compound  case  method  remark  turning-point distance for a collision energy of 1000 eV [Å]  turning-point distance for a collision energy of 3000 eV [Å]
single gas-phase pair of neutral Na and P atoms  b = 0 trajectory on the lowest electronic state found, as a function of relative translational energy  scalar-relativistic r2SCAN  not checked against measurements  0.363  0.2232